Simulation summary

* SnH (space group P42/mmc, tetragonal): DFT-PBEsol density of states N(E) averaged over approximately E_F ± 0.2 eV 0.294 states/eV per atom, mean Fermi velocity ⟨v_F⟩ 12.24 10⁵ m/s
* MoSe2, sheet, +2.25% biaxial strain in its plane: DFT-r2SCAN ionization energy 5.61 eV
* ZnMgSi2O6 (space group R3, rhombohedral): DFT-PBE electron band mass 0.39 m_e
* CaF2-type CoSi2: DFT-r2SCAN lowest optical phonon frequency at Γ (imaginary shown as negative) 339.6 cm^-1